compound & symmetry & measured & functional & remark & result \\
\hline
Fe6 Ga6 Nd1 & Immm & - & r²SCAN & 4f moments left out & maximum atomic magnetic moment μ$_{max}$ 2.54 μB; spontaneous magnetization 0.83 T; Fermi-level spin polarization magnitude 22 %; ferromagnetic stabilization energy relative to the lowest competing magnetic order 16 meV per magnetic atom \\
O12 Sc1 Y7 & C2/c & - & GW (G0W0@r²SCAN) & - & calculated electronic band gap 6.11 eV \\
Li3V5O8 & R-3m & - & r²SCAN & - & maximum atomic magnetic moment μ$_{max}$ 1.80 μB; spontaneous magnetization 0.13 T; ferromagnetic stabilization energy relative to the lowest competing magnetic order -205 meV per magnetic atom \\
Sr2LuNbO6 & P21/c & - & r²SCAN & - & atomic volume 13.8 Å^3/atom \\
B4 Ho1 Mo1 & Pbam & - & r²SCAN & - & D$_{calc}$ 8.04 g/cc; energy above the lowest-energy combination of other phases -43 meV per atom \\
B4 Mn1 Zr1 & Pbam & - & r²SCAN & - & shear elastic modulus 205 GPa; modulus of elasticity 473 GPa \\
Li2 Ni3 O8 Rh1 & C2/m & - & r²SCAN+U & - & atomic volume 9.8 Å^3/atom \\
Ag2 O1 Sc4 & I4/mmm & - & r²SCAN & the magnetic order is undecided & net magnetization 0.22 μB/atom \\
potassium fluoride (KF) & Fm$\bar{3}$m & bulk modulus 30.5 GPa & r²SCAN & - & K$_{0}$ 35 GPa \\
Cu1 Se1 Y2 & R$\bar{3}$m & - & HSE & - & calculated electronic band gap 0.00 eV \\
scheelite lithium yttrium fluoride & - & - & G0W0@r²SCAN (with r²SCAN's spin-orbit coupling added) & - & calculated ΔE$_{g}$ (direct minus fundamental, SOC-corrected G0W0) 0.00 eV \\
Al5 Li1 S8 & F$\bar{4}$3m & - & HSE06, without spin-orbit coupling & - & calculated bandgap of the PV cell absorber 3.15 eV \\